Simulation summary

tetragonal SnSi₂Ge₃ (space group No. 119) by r²SCAN → direction-averaged hole mass m_h (harmonic mean) 0.108 m_e
RbIBr2 (space group P63/mmc) by r²SCAN (remark: doubtful) → direction-averaged hole mass m_h (harmonic mean) 2.108 m_e
CaPtH4 (space group Immm) by GGA-PBEsol → direction-averaged hole mass m_h (harmonic mean) 0.446 m_e, arithmetic mean of the Voigt and Reuss shear moduli 20.13 GPa, aggregate Young's modulus Y (VRH) 53.29 GPa, Poisson's ratio (Hill) 0.324, v_L (polycrystal) 3.473 km s⁻¹
orthorhombic HfSn₂GeO₈ (space group No. 47) by r²SCAN-L → direction-averaged hole mass m_h (harmonic mean) 1.862 m_e
CsCuSe (space group Cmcm) by r²SCAN+D4 → direction-averaged hole mass m_h (harmonic mean) 0.572 m_e
ScSbCo2O6 (space group R3) by r²SCAN (remark: not the ground state; doubtful) → direction-averaged hole mass m_h (harmonic mean) 5.650 m_e
orthorhombic GaAlSe₃ (space group No. 36) by DFT-LDA → direction-averaged hole mass m_h (harmonic mean) 0.923 m_e
tetragonal zinc titanium nitride (ZnTiN₂) (space group No. 122) by GGA-PBEsol → direction-averaged hole mass m_h (harmonic mean) 0.928 m_e, arithmetic mean of the Voigt and Reuss shear moduli 58.11 GPa, aggregate Young's modulus Y (VRH) 156.6 GPa, elastic stiffness c11 218.6 GPa, elastic stiffness c12 139.8 GPa
rhombohedral Mg₂SeTe (space group No. 166) by LAK → direction-averaged hole mass m_h (harmonic mean) 0.364 m_e
hexagonal ZnPbSSe (space group No. 187) by GLLB-SC → direction-averaged hole mass m_h (harmonic mean) 0.240 m_e
triclinic Sn₂PbGe₃Te₆ (space group No. 1) by WC → direction-averaged hole mass m_h (harmonic mean) 0.370 m_e
rhombohedral In₃Al₂PAs₄ (space group No. 160) by mTASK → direction-averaged hole mass m_h (harmonic mean) 0.223 m_e
monoclinic YSc₂In₃TeS₅ (space group No. 8) by HSE (remark: doubtful) → direction-averaged hole mass m_h (harmonic mean) 0.589 m_e
rhombohedral NaIrS₂ (space group No. 160) by r²SCAN+D3(BJ)-ATM → direction-averaged hole mass m_h (harmonic mean) 1.005 m_e
rhombohedral RaSrSe₂ (space group No. 166) by SOGGA → direction-averaged hole mass m_h (harmonic mean) 0.412 m_e, arithmetic mean of the Voigt and Reuss shear moduli 23.66 GPa, aggregate Young's modulus Y (VRH) 59.61 GPa, elastic stiffness c11 69.37 GPa, elastic stiffness c12 22.13 GPa
Sr2CaPbS4 (space group P2/m) by GLLB-SC → direction-averaged hole mass m_h (harmonic mean) 0.703 m_e
Y2SnTe4 (space group C2/m) by mBJ → direction-averaged hole mass m_h (harmonic mean) 0.596 m_e
orthorhombic BaCaCdSb₂ (space group No. 36) by r²SCAN → direction-averaged hole mass m_h (harmonic mean) 0.246 m_e
orthorhombic CsRbLi₂I₄ (space group No. 44) by GGA-PBEsol (remark: doubtful) → direction-averaged hole mass m_h (harmonic mean) 0.865 m_e
cubic Na₂TeBr₆ (space group No. 225) by PBEsol+SOC → direction-averaged hole mass m_h (harmonic mean) 1.410 m_e
monoclinic Zn₅S₄Se (space group No. 8) by GGA-PBEsol → direction-averaged hole mass m_h (harmonic mean) 0.351 m_e
monoclinic NaAlSeS (space group No. 5) by r²SCAN (remark: doubtful) → direction-averaged hole mass m_h (harmonic mean) 1.538 m_e
Sc3AlO6 (space group R-3) by GGA-PBEsol → direction-averaged hole mass m_h (harmonic mean) 1.982 m_e, arithmetic mean of the Voigt and Reuss shear moduli 90.58 GPa, aggregate Young's modulus Y (VRH) 234.3 GPa, elastic stiffness c11 332.8 GPa, elastic stiffness c12 112.6 GPa
MgZnSi2P4 (space group I-4) by HSE → direction-averaged hole mass m_h (harmonic mean) 0.335 m_e
tetragonal MoSnS₄ (space group No. 82) by GGA-PBEsol (remark: doubtful: the gap is so narrow that the bands may be inverted) → direction-averaged hole mass m_h (harmonic mean) 0.293 m_e
rhombohedral Cd₄Zn₄S₅Se₃ (space group No. 160) by GGA-PBEsol → direction-averaged hole mass m_h (harmonic mean) 0.362 m_e, arithmetic mean of the Voigt and Reuss shear moduli 21.58 GPa, aggregate Young's modulus Y (VRH) 58.08 GPa, elastic stiffness c11 90.38 GPa, elastic stiffness c12 47.51 GPa
rhombohedral Cd₆MgS₇ (space group No. 160) by r²SCAN → direction-averaged hole mass m_h (harmonic mean) 0.461 m_e, arithmetic mean of the Voigt and Reuss shear moduli 17.52 GPa, aggregate Young's modulus Y (VRH) 47.93 GPa, elastic stiffness c11 89.65 GPa, elastic stiffness c12 48.24 GPa
hexagonal RbCuSe (space group No. 194) by GGA-PBEsol → direction-averaged hole mass m_h (harmonic mean) 0.162 m_e
monoclinic HgAsOSe (space group No. 5) by DFT-LDA → direction-averaged hole mass m_h (harmonic mean) 0.715 m_e
tetragonal InY₂AlN₄ (space group No. 82) by vdW-DF3-opt2 (remark: doubtful) → direction-averaged hole mass m_h (harmonic mean) 2.099 m_e
monoclinic Sn₂GeSiO₈ (space group No. 12) by mBJ → direction-averaged hole mass m_h (harmonic mean) 1.661 m_e
rhombohedral CsKLuInCl₆ (space group No. 146) by optB88-vdW (remark: doubtful) → direction-averaged hole mass m_h (harmonic mean) 1.067 m_e